Calculated properties

- GeH(OH)2-GeH3 as a germanium cluster model, Ge-Ge bond oxidized by H2O2(aq) with HCl(aq), 3 extra waters included explicitly, relative to the preassociated etchant at 1 M, multistep oxidation path: ωB97M-V/SMD//B3LYP-D4 (remark: this method missed its lab check) electronic energy of the reactant complex relative to the isolated reactants -56.7 kJ mol⁻¹, electronic energy of TS1 (Ge–O bond formation and 2 H transfers) relative to the separated reactants 7.0 kJ mol⁻¹, Eel(adduct intermediate) − Eel(separated reactants) -29.8 kJ mol⁻¹, electronic energy of the product complex relative to the isolated reactants -438.9 kJ mol⁻¹
- the aqueous cleavage of the Ge-O bond of GeF3-OSi(OH)3 (a cluster model of a silicate of Ge) by F⁻, 3 further explicit waters, etchant at 1 mol/L, associative path: ωB97M-V/SMD//B3LYP-D4 (remark: this method missed its lab check) electronic energy of the reactant complex relative to the isolated reactants -68.7 kJ mol⁻¹, ΔE_elec of the first intermediate (adduct) vs. separated reactants -160.9 kJ mol⁻¹, electronic energy change from the separated reactants to the second transition state, in which a new Ge–O bond is formed -143.1 kJ mol⁻¹, electronic energy of the second intermediate (adduct) relative to the isolated reactants -185.7 kJ mol⁻¹, third transition-state electronic energy for 2 hydrogen transfers, referenced to infinitely separated reactants -141.8 kJ mol⁻¹, electronic energy of the adduct (third intermediate) referenced to the infinitely separated reactants -160.5 kJ mol⁻¹
- aqueous Si–Ge hydrolysis (cluster: Si(GeH3)3-GeH3, model for: SiGe, reagent: H2O, assisting species: NH3), plus 3 explicit H2O, etchant conc. 1 M, proceeding associatively: ωB97M-V/SMD//B3LYP-D4 (remark: this method missed its lab check) electronic energy of the reactant complex relative to the isolated reactants -32.7 kJ mol⁻¹, electronic energy of TS1 (Si–O bond formation and H transfer) relative to the separated reactants 22.3 kJ mol⁻¹, ΔE_elec of the first intermediate (adduct) vs. separated reactants 12.3 kJ mol⁻¹, Eel(TS2, Si–Ge cleavage) − Eel(separated reactants) 30.0 kJ mol⁻¹, relative electronic energy of the second intermediate (bond cleaved, new group at the center, separated reactants set to zero) 9.3 kJ mol⁻¹, TS3 electronic energy (H transfer, vs. free reactants) 27.1 kJ mol⁻¹
- Si–O bond hydrolysis of Si(OH)3-OH in water, no further explicit solvent waters, etchant at 1 M, associative pathway: ωB97M-V/SMD//B3LYP-D4 (remark: this method missed its lab check) electronic energy of the reactant complex relative to the isolated reactants -18.5 kJ mol⁻¹, electronic energy of the first transition state (Si-O bond formation) relative to the separated reactants 63.5 kJ mol⁻¹, Eel(adduct intermediate) − Eel(separated reactants) 60.1 kJ mol⁻¹, ΔE(TS2, Si–O cleavage + H transfer) vs. separated reactants 107.5 kJ mol⁻¹, electronic energy of the product complex relative to the isolated reactants -18.5 kJ mol⁻¹
- the aqueous oxidation of the Si-Si bond of Si(OH)3-SiH2F (a cluster model of silicon) by H2O2, 3 further explicit waters, etchant at 1 mol/L, multistep oxidation: ωB97M-V/SMD//B3LYP-D4 (remark: this method missed its lab check) electronic energy of the reactant complex relative to the isolated reactants -53.3 kJ mol⁻¹, electronic energy of TS1 (Si–O bond formation and H transfer) relative to the separated reactants -28.2 kJ mol⁻¹, intermediate (bond intact) ΔEel vs. infinitely separated reactants -28.5 kJ mol⁻¹, electronic energy of the second transition state relative to the separated reactants (2 Si-O bonds form, Si-Si breaks, O-O breaks and H transfer) 14.1 kJ/mol, electronic energy of the product complex relative to the isolated reactants -635.5 kJ mol⁻¹
- reaction of water with Si(SiH3)3-F (a cluster model for silicon previously etched with a halogen) that breaks the Si-F bond in aqueous solution, no additional explicit waters, 1 M etchant, direct pathway without adduct formation: ωB97M-V/SMD//B3LYP-D4 (remark: this method missed its lab check) electronic energy of the reactant complex relative to the isolated reactants -19.6 kJ mol⁻¹, ΔE(TS) from separated reactants, Si–O formation, Si–F cleavage, H transfer 91.7 kJ mol⁻¹, electronic energy of the product complex relative to the isolated reactants 10.1 kJ mol⁻¹
- aqueous cleavage of the Si-O bond of Si(OSiH3)2(O⁻)-OSiH3 (a cluster model of SiO2 in an alkali) by acid hydrolysis with H3O⁺, plus 3 explicit H2O, etchant conc. 1 M, proceeding associatively: ωB97M-V/SMD//B3LYP-D4 (remark: this method missed its lab check) electronic energy of the reactant complex relative to the isolated reactants -118.7 kJ mol⁻¹, electronic energy of the first transition state (Si-O bond formation) relative to the separated reactants -90.4 kJ mol⁻¹, ΔE_elec of the first intermediate (adduct) vs. separated reactants -94.1 kJ mol⁻¹, relative electronic energy of TS2 (H transfer, separated reactants as zero) -64.0 kJ mol⁻¹, electronic energy of the second intermediate (adduct) relative to the isolated reactants -72.8 kJ mol⁻¹, TS3 electronic energy (H transfer, vs. free reactants) -67.4 kJ mol⁻¹
- aqueous Ge–Si hydrolysis (cluster: GeH3-SiH3, model for: SiGe, reagent: H2O, assisting species: H3PO4), with 3 extra water molecules treated explicitly, 1 mol L⁻¹ etchant, direct pathway involving no adduct: ωB97M-V/SMD//B3LYP-D4 (remark: this method missed its lab check) electronic energy of the reactant complex relative to the isolated reactants -22.8 kJ mol⁻¹, electronic energy of the transition state relative to the separated reactants, Ge-O forms, Ge-Si breaks and 2 H transfers 156.3 kJ mol⁻¹, electronic energy of the product complex relative to the isolated reactants -14.7 kJ mol⁻¹
- aqueous cleavage of the Ge-O bond of Ge(GeH3)3-OGeH3 (a cluster model of germanium's native oxide) by H2O2 (keeping its O-O bond), with 3 extra water molecules treated explicitly, 1 mol L⁻¹ etchant, direct pathway involving no adduct: ωB97M-V/SMD//B3LYP-D4 (remark: this method missed its lab check) electronic energy of the reactant complex relative to the isolated reactants -47.9 kJ mol⁻¹, electronic energy of the product complex relative to the isolated reactants -37.7 kJ mol⁻¹